Simulation summary

TASK run on interstitial O near the interface of amorphous HfO2 on amorphous InGaZn4O7, 1.0 Å into the amorphous InGaZn4O7 from interface 2, bonded to 2 O at charge +2, bonded to 2 Hf + 1 Zn at charge -2 (remark: one site in one model; a metastable level in HSE06; the glass itself may hold the carrier; the same calculation in HSE06 missed its lab check) finished: E_t − E_v (+2/+1), a-InGaZn4O7 = 0.21 eV